Calculated properties

r²SCAN run on amorphous InGaZnO4 of low density (4.75 g/cm³), O atom (bonded to 3 In and 1 Zn; 2.79 Å from the defect) at interstitial H (charge -1; as H on metal; nearest metals Ga at 1.7 Å, In at 2.0 Å, In at 2.4 Å, In at 3.2 Å and Ga at 3.4 Å) (remark: such values missed their lab check; a learned potential made the glass; usually not the lowest form at this charge) finished: quadrupole coupling C_Q of ¹⁷O = 1.38 MHz, field-gradient asymmetry η = 0.20